First-principles data

hexagonal CsGeBi (space group P63mc, No. 186) was studied in r2SCAN+rVV10, where its formation energy per atom equals -0.25 eV/atom.

rhombohedral K3Fe2O8 (space group R-3m, No. 166) was studied in r2SCAN meta-GGA, where its maximum on-site magnetic moment equals 1.01 μ_B, its saturation magnetic polarisation Js equals 0.18 T, its magnitude of the spin polarisation P at the Fermi energy equals 100 % and its energetic preference for ferromagnetism over the lowest-lying alternative ordering equals 6 meV per magnetic atom.

rhombohedral MgCdRe3N6 (space group R3, No. 146) was studied in r2SCAN meta-GGA, where its formation energy per atom equals -0.21 eV/atom.

Within r2SCAN meta-GGA, cubic NpNi4Zn (space group F-43m, No. 216) is found to have a density ρ of 11.09 g/cm³, a formation energy ΔEcp relative to the most competing phases of -14 meV per atom, a cohesive energy of 4.35 eV/atom and a total DOS at the Fermi energy of 0.46 per eV per atom.

tetragonal cadmium diarsenide (space group I4122, No. 98) was studied in r2SCAN with spin-orbit coupling, where its r²SCAN spin-splitting energy ΔE at the VBM equals 5 meV, its Rashba parameter at the VBM (r2SCAN) equals 0.34 eV Å, its fraction of the valence-band-edge spin texture along a single axis (r2SCAN) equals 96 %, its overall proportion of VBM spin polarization along one axis from r2SCAN equals 96 % and its conduction-band-edge spin splitting calculated with r²SCAN equals 0.000 meV.

orthorhombic CoPt2 (space group Immm, No. 71) was studied in r2SCAN meta-GGA, where its maximum on-site magnetic moment equals 2.21 μ_B, its saturation magnetic polarisation Js equals 0.76 T, its magnitude of the spin polarisation P at the Fermi energy equals 29 % and its energetic preference for ferromagnetism over the lowest-lying alternative ordering equals 64 meV per magnetic atom.

Within r2SCAN meta-GGA, orthorhombic NaLaRe2O6 (space group Pmn21, No. 31) is found to have a formation energy per atom of -2.19 eV/atom.

Within r2SCAN meta-GGA, ScPtAs (space group Pnma) is found to have a density ρ of 10.22 g/cm³, a formation energy ΔEcp relative to the most competing phases of 81 meV per atom, a cohesive energy of 5.38 eV/atom and a total DOS at the Fermi energy of 0.04 per eV per atom.